Computed values

According to PBEsol ΔSCF on r2SCAN+rVV10 geometries, a surface Al atom (bonded to F and 3 N; 1.7 Å below the adsorbate-free surface's top heavy atom; one of 2 alike) beside reacted GaMe3 (split into C2H6Ga (on Al and F) and CH3 (on Al)) on F/AlN(0001) at θ = 0.75 F per surface Al (coverage = 1.00/nm2) (remark: its lab check passed, but had no case like this; the slab has an unscreened polarization field; the slab's own field lowers the top's lines by roughly 0.55 eV against the substrate's; other products may be lower) has a core-level Al 2p3/2 binding-energy shift (relative to the substrate's own line) of -0.51 eV.